Simulation summary

rubidium thallium magnesium fluoride (RbTlMgF6) in Imma, no. 74 by r²SCAN → electron effective mass along [010] 0.74 m0, m_e* along a 1.0 m0, m_e* along c 1.1 m0
NiInPuO6 in P-31c by r2SCAN+U → electron effective mass in the ab plane 3.8 m0, m_e* along c 10 m0
Cu6OF11 in P1, no. 1 by r²SCAN → m_e* at 2° from [110] 1.4 m0, m_e* at 2° from [1−10] 8.0 m0
Sr4SnTe5 in I4/mmm by r2SCAN+rVV10 → electron effective mass in the ab plane 0.14 m0
Hg6Ge2O7 in C2/m by r²SCAN → electron effective mass along [010] 0.93 m0, electron m* at 27° relative to the a–b plane normal 1.2 m0, m_e* at 5° from [10−1] 1.9 m0
cesium lithium mercury bromide (CsLiHgBr4) in P2_1/m, no. 11 by r2SCAN+rVV10 → electron effective mass along [010] 0.43 m0, m_e* at 2° from [101] 0.65 m0, effective mass of electrons at an angle of 22° to the crystallographic a axis 0.88 m0
C11H11N3O in P-1, no. 2 by r2SCAN+rVV10 → m_e* at 12° from [1−11] 1.3 m0, m_e* at 17° from [10−1] 5.0 m0, m_e* at 13° from [011] 10 m0
C28H40NiO2P2 in P-1, no. 2 by r2SCAN+rVV10 → conduction-band effective mass at 4° to the b direction 6.7 m0, m_e* at 21° from [1−11] 22 m0
calcium gadolinium osmium oxide (Ca2GdOsO6) in C2/m, no. 12 by r²SCAN → effective mass of electrons at an angle of 2° to the normal of the (100) plane 0.67 m0, electron effective mass along [010] 1.1 m0, electron effective mass along a direction 2° from [001] 1.1 m0
cesium rubidium potassium chloride (CsRb2KCl4) in P2/m, no. 10 by r2SCAN+rVV10 → electron m* at 8° relative to the a–b plane normal 0.45 m0, effective electron mass m*_e (⊥ to that direction) 0.44 m0
RbSbSiS4 in P2_1/m, no. 11 by r2SCAN+rVV10 → m_e* along a 0.32 m0, electron effective mass along [010] 0.64 m0, effective electron mass along c* 4.2 m0
C12H17Cl2N2O3Re in P1, no. 1 by r2SCAN+rVV10 → m_e* at 4° from [011] 5.7 m0, effective mass of electrons at an angle of 4° to the normal of the (100) plane 43 m0
calcium tin telluride (CaSn3Te4) in Cmmm, no. 65 by r2SCAN+rVV10 → m_e* along a 0.11 m0, m_e* along c 0.15 m0, electron effective mass along [010] 0.25 m0
dysprosium chromium oxide (DyCrO3) in Pnma, no. 62 by r2SCAN+U → m_e* along a 1.2 m0, m_e* along c 1.2 m0, electron effective mass along [010] 1.7 m0
Zr2ON2 in P1, no. 1 by r²SCAN → m_e* at 6° from [011] 0.64 m0, m_e* at 12° from [101] 0.74 m0, m_e* at 12° from [110] 0.86 m0
LaCN2Br in P2_1/m, no. 11 by r²SCAN → effective mass of electrons at an angle of 10° to the crystallographic a axis 1.4 m0, electron m* at 10° relative to the a–b plane normal 3.1 m0, electron effective mass along [010] 7.9 m0
cesium silver lead fluoride (Cs2Ag2PbF6) in C2/m, no. 12 by r²SCAN → effective mass of electrons at an angle of 9° to the normal of the (100) plane 0.91 m0, electron effective mass along a direction 9° from [001] 1.1 m0, electron effective mass along [010] 1.3 m0
LaAgPoS in R-3m by r2SCAN+rVV10 → electron effective mass in the ab plane 0.77 m0, m_e* along c 1.3 m0
Fr2PCl5 in I4mm, no. 107 by r2SCAN+rVV10 → electron effective mass in the ab plane 0.98 m0, m_e* along c 1.1 m0
sodium lutetium selenide (NaLuSe2) in R-3m, no. 166 by r2SCAN+rVV10 → electron effective mass in the ab plane 0.42 m0, m_e* along c 0.70 m0
C18H18Br2N2O2 in P-1, no. 2 by r2SCAN+rVV10 → effective mass of electrons at an angle of 4° to the crystallographic a axis 1.3 m0, electron m* at 12° relative to the a–b plane normal 7.2 m0, conduction-band effective mass at 12° to the b direction 9.7 m0
zinc indium tin chloride (ZnInSnCl5) in C2/c, no. 15 by r2SCAN+rVV10 → effective mass of electrons at an angle of 7° to the crystallographic a axis 1.2 m0, electron effective mass along [010] 1.3 m0, electron m* at 7° relative to the a–b plane normal 3.3 m0
sodium cadmium manganese chloride (NaCdMnCl5) in C2/c, no. 15 by r2SCAN+U+rVV10 → m_e* at 3° from [10−1] 0.45 m0, electron effective mass along [010] 0.55 m0, m_e* at 9° from [101] 0.56 m0
La2Se3 in P-3m1 by r2SCAN+rVV10 → electron effective mass in the ab plane 1.1 m0, m_e* along c 0.53 m0
ZnP4O11 in P2_1/c, no. 14 by r²SCAN → electron effective mass along [010] 0.49 m0, electron m* at 6° relative to the a–b plane normal 0.50 m0, effective mass of electrons at an angle of 6° to the crystallographic a axis 0.59 m0
rubidium magnesium ruthenium bromide (RbMgRuBr6) in P312, no. 149 by r2SCAN+rVV10 → electron effective mass in the ab plane 3.0 m0, m_e* along c 42 m0
C2H6ClNO4S2 in P2_1/c, no. 14 by r2SCAN+rVV10 → effective mass of electrons at an angle of 6° to the normal of the (100) plane 0.88 m0, electron effective mass along a direction 6° from [001] 8.2 m0, electron effective mass along [010] 11 m0
sodium scandium tin oxide (Na3Sc3SnO8) in R-3m, no. 166 by r²SCAN → electron effective mass in the ab plane 0.44 m0, m_e* along c 1.1 m0
cadmium uranium oxide (Cd2UO5) in C2/c, no. 15 by r²SCAN → m_e* along c 16 m0
C16H22Br2N2 in P-1, no. 2 by r2SCAN+rVV10 → effective mass of electrons at an angle of 6° to the crystallographic a axis 4.0 m0, electron m* at 16° relative to the a–b plane normal 13 m0, effective mass of electrons (2° from the normal to the a–c plane) 22 m0
calcium titanium oxide (CaTi4O9) in P4/n, no. 85 by r²SCAN → electron effective mass in the ab plane 0.93 m0
RbKZnPb in Amm2 by r²SCAN → m_e* along a 0.35 m0, electron effective mass along [010] 0.39 m0, m_e* along c 1.1 m0